When the gas-phase reaction TiF(NMe2)3 → Ti(NMe2)3 + F is calculated with ωB97M-V//PBE0-D3(BJ), the ΔH_diss(298 K) of the bond is 603.8 kJ mol⁻¹, the reaction free energy at 298 K and 1 bar is 562 kJ mol⁻¹, the reaction free energy at 500 K and 1 bar is 534 kJ mol⁻¹ and the reaction free energy at 700 K and 1 bar is 505 kJ mol⁻¹. When gaseous GeHI (name: iodogermylene) is calculated with PBE0-D3(BJ)//ωB97X-D3(BJ) (remark: not checked against measurements), the IP_ad is 8.83 eV and the adiabatic EA is 1.58 eV.